| Crystal | System | Functional | Remark | Result |
|---|---|---|---|---|
| OH-terminated α-cristobalite SiO₂(101) with 4.9 single Si-OH groups per nm² | band of the O-H stretch of hydrogen-bonded OH bonded to Si (the higher in wavenumber of 2 such; one mode per cell) at the reacting site after the step Hf-O-H* + GaMe3 → Hf-O-GaMe2* + CH4 (earlier: HfCl4 binds at O-H and loses Cl as HCl, then H2O replaces the grafted group's Cl with OH, releasing HCl (three times)), computational cell 1.6 nm² in area | PBEsol | such values missed their lab check in r2SCAN+rVV10; the product may have lower forms | ω_harm 3156 cm-1 |
| sapphire (Al₂O₃) | Ir on the Al site, charge -3, spin 1/2, about C1 symmetry, nucleus: Al with 6 O at 1.84 to 1.97 Å, 4.44 Å from the atom with the most spin | PBEsol on HSE06 geometries | this charge is never the stable one | e²qQ/h of ²⁷Al -2.14 MHz; site spin magnetisation (Voronoi-cell integration) 0.008 electrons |